Simulation summary

HISS gives a film, in (100) orientation, of Ir<sub>2</sub>YP<sub>2</sub> (thickness ≈ 8 Å, indices referred to the ordered cell) a theoretical band gap of 0.00 eV.
HSE predicts that the Al<sub>2</sub>BaTe<sub>4</sub> (101) surface (space group P4/nbm) (film 5.2 angstroms in thickness) has an ionization energy of 5.60 eV.
GAM gives the (100) surface of LaPtAuAl2 (space group P4/nmm) (8.7 Å film) a workfunction of 3.72 eV.
BEEF-vdW gives a film, in (110) orientation, of NiRh<sub>2</sub>Cs<sub>2</sub>S<sub>4</sub> (around 8 Å in thickness, indices relative to the ordered structure's axes, outermost S exchanged for O) a net magnetization of 0.07 μ_B/atom.